Formula, Symmetry, Functional, Remark, Mean density of states in a window of roughly ±0.4 eV centred on EF [states/eV per atom], Highest spin moment of any atom [μB], Largest single-atom μ_orb (magnitude) [μB]
MnPd5, C2/m, PBEsol+SOC, not the ground state, 1.209, 3.923, 0.014